| formula | symmetry | method | result |
|---|---|---|---|
| monoclinic EuTaO4 (europium tantalum oxide) | No. 15 | r2SCAN | main component V_zz of the EFG tensor at Ta -23.4 ×10²¹ V/m²; EFG asymmetry (Ta) 0.09; abs(C_Q) for Ta 1795 MHz; highest pure quadrupole resonance frequency of tantalum 384 MHz |
| tetragonal As1 Cu1 F1 La1 | No. 129 | r2SCAN | main component V_zz of the EFG tensor at F 1.14 ×10²¹ V/m²; EFG asymmetry (F) 0.00 |
| orthorhombic Cs2MgInSb2 (cesium magnesium indium antimonide) | No. 72 | r2SCAN+rVV10 | main component V_zz of the EFG tensor at Sb 16.0 ×10²¹ V/m²; EFG asymmetry (Sb) 0.88; abs(C_Q) for Sb 211 MHz; highest pure quadrupole resonance frequency of antimony 56.8 MHz |
| Rb3NiO2 | P42/mnm | r2SCAN+rVV10 | main component V_zz of the EFG tensor at Ni 16.2 ×10²¹ V/m²; EFG asymmetry (Ni) 0.99; abs(C_Q) for Ni 63.5 MHz; highest pure quadrupole resonance frequency of nickel 36.5 MHz; main component V_zz of the EFG tensor at O -4.24 ×10²¹ V/m²; EFG asymmetry (O) 0.29 |
| monoclinic At1 Cl2 Y1 | No. 12 | r2SCAN+rVV10 | main component V_zz of the EFG tensor at Y -2.36 ×10²¹ V/m²; EFG asymmetry (Y) 0.10; main component V_zz of the EFG tensor at At -33.3 ×10²¹ V/m²; EFG asymmetry (At) 0.22; main component V_zz of the EFG tensor at Cl -4.02 ×10²¹ V/m²; EFG asymmetry (Cl) 0.55 |
| Sc5Bi3S | P63/mcm | r2SCAN | main component V_zz of the EFG tensor at Bi 25.0 ×10²¹ V/m²; EFG asymmetry (Bi) 0.10; abs(C_Q) for Bi 255 MHz; highest pure quadrupole resonance frequency of bismuth 42.5 MHz; main component V_zz of the EFG tensor at S -2.49 ×10²¹ V/m²; EFG asymmetry (S) 0.00 |
| trigonal Rb2LiCrCl6 (rubidium lithium chromium chloride) | No. 164 | r2SCAN+U+rVV10 | main component V_zz of the EFG tensor at Rb 2.03 ×10²¹ V/m²; EFG asymmetry (Rb) 0.00; abs(C_Q) for Rb 6.55 MHz; highest pure quadrupole resonance frequency of rubidium 3.27 MHz; main component V_zz of the EFG tensor at Li 0.044 ×10²¹ V/m²; EFG asymmetry (Li) 0.00 |
| MgHfPd2Ga2 | P-3m1 | r2SCAN | main component V_zz of the EFG tensor at Mg -1.15 ×10²¹ V/m²; EFG asymmetry (Mg) 0.00; abs(C_Q) for Mg 5.51 MHz; highest pure quadrupole resonance frequency of magnesium 1.65 MHz; main component V_zz of the EFG tensor at Hf -5.88 ×10²¹ V/m²; EFG asymmetry (Hf) 0.00 |